Simulation summary

When a Pm3̄n Mo₃Ga(110)/R3̄c AlF₃(112̄0) stack, coincidence cell 3 is calculated with r²SCAN+rVV10 with HSE06 band edges (remark: this method failed a lab check: a barrier's change between two metals on one substrate), the ΦBn is 2.08 eV and the ΦBp is 8.66 eV.

We ran r²SCAN+rVV10 with HSE06 band edges on Im-3m Ta(100) on R-3c MgCO3(10-14) (remark: this method failed a lab check: a barrier's change between two metals on one substrate) and found that its ΦBn is 1.42 eV and its ΦBp is 5.73 eV.

When the NiAl(110)/1L-arsenene junction is calculated with r²SCAN+rVV10 with HSE06 band edges (remark: the sheet didn't stay whole; this method failed a lab check: a barrier's change between two contacts, against spectra), the ΦBn is 0.682 eV and the ΦBp is 1.42 eV.

We ran r²SCAN+rVV10 with HSE06 band edges on an Im3̄m Nb(110)/Fd3̄m C(110) stack (remark: this method failed a lab check: a barrier's change between two metals on one substrate) and found that its ΦBn is 4.36 eV and its ΦBp is 0.945 eV.